First-principles data

| Compound | Symmetry | Case | Method | Magnetic moment per atom [Bohr magnetons per atom] |
|---|---|---|---|---|
| RbPtNiF₅ | Imma | - | DFT (r2SCAN) | 0.00 |
| RhCo | P6̄m2 | biaxially strained by +1% in the (0001) plane | DFT-PBE | 1.19 |
| BaSrFe₄Se₆ | Amm2 | moments aligned ferromagnetically | DFT-PBE | 1.14 |
| CoNiB | Ima2 | - | DFT-PBEsol | 0.11 |
| MnCoNi₆ | Pmm2 | under uniaxial strain of +2% in the [010] direction | DFT-PBE | 1.06 |
| Co₂AgCu₃ | Pm | in the unit cell of Pt₂AgCu₃ | DFT-PBEsol | 0.56 |
| CsAlMnO₄ | Imm2 | - | DFT (r2SCAN) | 0.43 |
| MnSiO3 | R3c | at 2.5 GPa | DFT-PBEsol | 1.00 |